DFT-HSE06 predicts that Nb₄ZnSi (P4/mcc, #124) has an electronic density of states near the Fermi level (within about 0.4 eV) of 0.535 states/eV per atom.

HISS gives the (11-20) surface of Hg2Zn3SeTe4 (R3m) (8.7 Å film) an ionization energy of 5.93 eV.

DFT-HSE06 gives the (11-20) surface plane of HfZrAsP (P-6m2, #187) (film thickness 3.7 Å) a theoretical energy gap of 0.00 eV.

HSE12s+SOC predicts that the (001) surface of IrBiSe (P213) (9.4 Å film) (remark: doubtful: it includes the strain energy of another functional's geometry) has a γ_surf of 0.99 J/m2.

DFT-HSE06 predicts that TiNbWN₃ (P3m1, #156) has an electronic density of states near the Fermi level (within about 0.4 eV) of 0.182 states/eV per atom.

DFT (LDA) predicts that the (10-10) surface of Zr6CO2 (P-31m) (4.9 Å film) has a theoretical energy gap of 0.00 eV.

MS0 predicts that selenium substituting for phosphorus in a sheet of LiAlP₂S₆ (1/8 substitution) (remark: doubtful: it includes the strain energy of another functional's geometry) has a substitution energy of 3.39 eV.

DFT-HSE06 gives nickel substituting for silicon (site 2 of 2) in YSi₃ (I4/mmm, #139) (1/24 substitution) an electronic density of states near the Fermi level (within about 0.4 eV) of 0.294 states/eV per atom.